First-principles data

When strontium nickel oxide (Sr₄Ni₃O₉) (space group P-6, No. 174) is calculated with r²SCAN, the highest magnetic moment on any atom is 1.58 Bohr magnetons, the saturation magnetisation μ_0M_s is 0.00 T and the energy gain of the FM state over the most stable alternative spin configuration is -1.8 meV per magnetic atom.
We ran PBE on intermetallic YAu (space group Pnma, No. 62) and found that its magnetic moment per atom is 0.00 μB per atom.
When PbMnO(BO₃) (space group Pnma, No. 62) is calculated with PBEsol, the ρ_calc is 6.62 g/cm3.
When Ti4N5 (space group C2/m) is calculated with r²SCAN, the ρ_calc is 4.67 g/cm3, the cohesive energy is 6.48 eV per atom and the DOS(EF) is 0.21 per eV per atom.
We ran r²SCAN on LiMoF6 (space group Fm-3m) and found that its calculated band gap Eg is 0.45 eV.
When LuHS (space group P-6m2, No. 187) is calculated with r²SCAN, the calculated band gap Eg is 1.93 eV.
We ran r²SCAN+rVV10 on rubidium chromium sulfide (Rb₄Cr₆S₇) (space group Amm2, No. 38) and found that its E_f is -1.00 eV per atom.
When wurtz-stannite Li₂CdSnS₄ is calculated with PBE, the magnetic moment per atom is 0.00 μB per atom.